rhombohedral YBiO3 in #161, Pb replacing Bi (PbBi), at the chemical potential limit most favorable to the defect / r²SCAN with HSE06 band edges (remark: further charges may be stable) / E_f(q = -1, E_F = E_VBM): 1.95 eV
trigonal HgCdTe2 in #156, Li replacing Hg (LiHg), at the chemical potential limit most favorable to the defect / r²SCAN+rVV10 with HSE06 band edges / E_f(q = +1, E_F = E_VBM): 0.95 eV / E_f(q = 0, E_F = E_VBM): 0.60 eV / E_f(q = -1, E_F = E_VBM): 0.65 eV
orthorhombic gallium vanadate (GaVO4) in #63, F replacing O (F_O), 8f position, fractional coordinates 0, 0.24, 0.03, synthesis conditions most favouring the defect / r²SCAN with HSE06 band edges (remark: further charges may be stable) / E_f(q = +1, E_F = E_VBM): -2.03 eV / E_f(q = 0, E_F = E_VBM): 0.98 eV
trigonal SrCa2Se3 in #164, Br replacing Se (BrSe), Wyckoff position 1b at (0, 0, 0.5), most favourable chemical potential limit for the defect / r²SCAN+rVV10 with HSE06 band edges / E_f(q = +1, E_F = E_VBM): -2.69 eV / E_f(q = 0, E_F = E_VBM): 0.23 eV
wurtz-kesterite Ag2CdSnS4, Er replacing Cd (ErCd), at the chemical potential limit most favorable to the defect / r²SCAN+rVV10 with HSE06 band edges / E_f(q = +1, E_F = E_VBM): 0.14 eV / E_f(q = 0, E_F = E_VBM): 1.70 eV / E_f(q = -1, E_F = E_VBM): 3.33 eV
monoclinic GaAl3N4 in #8, N-on-Al antisite (NAl), under growth conditions most conducive to the defect, on the 2a site at (0.5, 0, 0.5) / r²SCAN with HSE06 band edges (remark: further charges may be stable) / E_f(q = +2, E_F = E_VBM): 5.80 eV / E_f(q = +1, E_F = E_VBM): 6.86 eV / E_f(q = 0, E_F = E_VBM): 9.13 eV / E_f(q = -1, E_F = E_VBM): 11.82 eV / E_f(q = -2, E_F = E_VBM): 15.30 eV / E_f(q = -3, E_F = E_VBM): 19.26 eV
monoclinic Cu2ZnSiSe2S2 in #5, Li replacing Zn (LiZn), at the chemical potential limit most favorable to the defect / r²SCAN with HSE06 band edges / E_f(q = 0, E_F = E_VBM): 0.70 eV / E_f(q = -1, E_F = E_VBM): 0.81 eV
CdS in P63mc, interstitial Cd, in the growth that favours it most / r²SCAN+rVV10 with HSE06 band edges (remark: further charges may be stable) / E_f(q = +2, E_F = E_VBM): -1.39 eV / E_f(q = +1, E_F = E_VBM): 0.37 eV / E_f(q = 0, E_F = E_VBM): 2.36 eV
Ruddlesden-Popper Sr2HfO4 in I4/mmm, interstitial Sr, in the growth that favours it most / r²SCAN with HSE06 band edges (remark: further charges may be stable; The perfect crystal gains by a distortion that a defect or a carrier set off in another calculation, so it is probably unstable at 0 K, and these numbers are for the undistorted form) / E_f(q = +2, E_F = E_VBM): -5.01 eV
orthorhombic BiScO4 in #65, Sc-on-Bi antisite (ScBi), in equilibrium with the competing phases the host would decompose into / r²SCAN with HSE06 band edges / E_f(q = +2, E_F = E_VBM): 2.76 eV / E_f(q = +1, E_F = E_VBM): 3.30 eV / E_f(q = -1, E_F = E_VBM): 3.43 eV / E_f(q = -2, E_F = E_VBM): 4.54 eV
BaZnAsF in P4/nmm, K on Ba's site, in the growth that favours it most / r²SCAN with HSE06 band edges / E_f(q = 0, E_F = E_VBM): 0.50 eV / E_f(q = -1, E_F = E_VBM): 0.54 eV
rhombohedral CsMgH3 in #166, native H interstitial (H_i), in equilibrium with the competing phases the host would decompose into / r²SCAN with HSE06 band edges / E_f(q = +1, E_F = E_VBM): -1.03 eV / E_f(q = 0, E_F = E_VBM): 1.59 eV / E_f(q = -1, E_F = E_VBM): 4.49 eV
pyrochlore bismuth platinate, N replacing O (NO), 48f (0.42, 0.12, 0.12), at equilibrium with the competing phases the host would decompose into / r²SCAN with HSE06 band edges / E_f(q = 0, E_F = E_VBM): 3.49 eV / E_f(q = -1, E_F = E_VBM): 3.75 eV
monoclinic Ca2BiGaO6 in #14, La replacing Ca (LaCa), in equilibrium with the competing phases the host would decompose into / r²SCAN with HSE06 band edges (remark: further charges may be stable) / E_f(q = +1, E_F = E_VBM): -1.80 eV / E_f(q = 0, E_F = E_VBM): 0.92 eV
orthorhombic KNa2YSi6O15 in #74, Ba replacing K (BaK), at the chemical potential limit most favorable to the defect / r²SCAN with HSE06 band edges (remark: further charges may be stable) / E_f(q = +1, E_F = E_VBM): -4.44 eV / E_f(q = -1, E_F = E_VBM): 8.64 eV
monoclinic Cu2ZnSiTeS3 in #8, Pm replacing Cu (PmCu), at the chemical potential limit most favorable to the defect / r²SCAN with HSE06 band edges (remark: further charges may be stable) / E_f(q = +2, E_F = E_VBM): 1.63 eV / E_f(q = +1, E_F = E_VBM): 2.69 eV / E_f(q = 0, E_F = E_VBM): 4.26 eV